Calculated properties

We ran GW (G₀W₀@PBEsol) on Mg$_{2}$HgZn$_{5}$Se$_{8}$ in P3m1, trigonal and found that its theoretical band-gap energy is 1.33 eV.

We ran PET-OMat-S+D3(BJ) (machine-learned potential) on Au$_{2}$N$_{2}$C$_{2}$SO in Pm, monoclinic (+3% biaxial (001) strain at constant perpendicular cell length) and found that its frequency of the lowest Γ-point optical mode (negative values denote imaginary frequencies) is 59.66 cm-1.